Computed values

Within r2SCAN, tetragonal SrRu₂Zn₂C (P4/mmm) is found to have a unscreened plasma energy of free electrons of 2.97 eV, a lowest plasmon of 14.41 eV, a sunlight absorbed by an opaque piece of 50 %, a daylight through a 10 nm film of 29 %, a width of hyperbolic range of 0.00 eV and a mean interband ε2 from 800 to 2500 nm of 26.
Within HSE06, monoclinic Cu₁₁Mg₄O₁₅ (Pm) is found to have a calculated band gap of 3.0 eV.